{"formula": "amorphous mixed oxide of indium, gallium and zinc in the atomic proportions 1:3:6", "case": "O atom (bonded to 1 In and 2 Zn; to 1 In, 1 Ga and 2 Zn without the defect; 2.79 Å from the defect) at interstitial H (charge -1; as a hydroxyl; nearest metals Zn at 2.3 Å, Zn at 2.4 Å, Ga at 2.6 Å, Zn at 2.6 Å and In at 3.0 Å)", "xc": "LAK on r2SCAN geometries", "remark": "such values missed their lab check; a learned potential made the glass; metals trap two of the electrons, and in HSE06 such forms are almost never as stable as charge +1; includes a lasting rearrangement of the glass", "¹⁷O NMR quadrupolar coupling parameter C_Q [MHz]": -3.46}
{"formula": "SiO2 on Si(111)", "case": "Si atom (bonded to 4 O at 1.59 to 1.65 Å; 4.0 Å from the defect's centre; 2.2 Å into the amorphous SiO2 from the interface) at an O dangling bond (backed by one Si) (charge +1; 4.2 Å into the amorphous SiO2 from the interface) in a stack", "xc": "HSE06 ΔSCF", "remark": "atoms' shifts narrowly missed their lab check; one small model of the interface; atoms move off their sites; the defect has rebonded away from its first site; the frozen core made Si's shifts 12% too large in test molecules; includes this model's interface dipole; not converged with the cell's size", "ΔE_B(Si 2p) referenced to the mean E_B inside the Si without the defect [eV]": 4.00}
{"formula": "TaCl5 on H-terminated 4H-SiC(0001), all top-layer Si dangling bonds capped by H", "case": "intact molecule, surface coverage 1.02 nm^-2", "xc": "r2SCAN+rVV10", "adsorbate charge state from Bader charge analysis (net charge, electron gain negative) [e]": -0.02, "shift in the local vacuum level above the surface upon adsorption [eV]": -0.03}
{"formula": "reaction Ir(C2H4)2(acac)(g) → Ir(s) + C2H4(g) + 5/2 C2H2(g) + 2 CO(g) + 3 H2(g)", "case": "acac: acetylacetonate", "xc": "RPBE//rev-vdW-DF2", "remark": "this method missed its lab check, putting depositions too far uphill", "reaction energy (electronic) [eV]": 7.53, "reaction Gibbs energy at 200 °C with all gaseous species at partial pressures of 1 bar [eV]": 1.23, "reaction Gibbs energy at 300 °C with all gaseous species at partial pressures of 1 bar [eV]": 0.13, "reaction Gibbs energy at 400 °C with all gaseous species at partial pressures of 1 bar [eV]": -0.97}